r2SCAN+rVV10 with HSE06 band edges run on F-43m ZnSe (100)/I-42d ZnSiAs2 (100) stack, lattice match 3 (remark: not checked against measurements) finished: VBO (film relative to the substrate) = -0.53 eV, CBO (film relative to the substrate) = 0.11 eV
r2SCAN+rVV10 with HSE06 band edges run on Fd-3m Bi2Sn2O7 (110)/Pm-3m LaAlO3 (110) stack finished: VBO (film relative to the substrate) = -0.67 eV
r2SCAN+rVV10 with HSE06 band edges run on Pnma Tl2BeF4 (001)/Pnma CaSnO3 (001) stack finished: VBO (film relative to the substrate) = -0.02 eV, CBO (film relative to the substrate) = 0.84 eV
r2SCAN+rVV10 with HSE06 band edges run on F-43m BP (110)/Cmc21 BaMgF4 (010) stack finished: VBO (film relative to the substrate) = 5.31 eV, CBO (film relative to the substrate) = -2.20 eV